DFT results

Calculations on a surface Cu atom (bonded to 9 Cu, and to Ru of the adsorbate; level with the adsorbate-free surface's top heavy atom; one of 2 alike) beside intact adsorbed tricarbonyl(1,3-cyclohexadiene)ruthenium on bare Cu(111) surface (1.14 nm⁻² coverage) with RPBE ΔSCF on r²SCAN+rVV10 geometries (remark: its lab check passed, but had no case like this; partly dissociated, with a bond stretched by over 18%; at best metastable, as a reacted form is lower) yield a core-level Cu 2p3/2 binding energy (from the Fermi level, calibrated to one measured line) of 932.64 eV and a core-level Cu 2p3/2 binding-energy shift (relative to the substrate's own line) of -0.17 eV.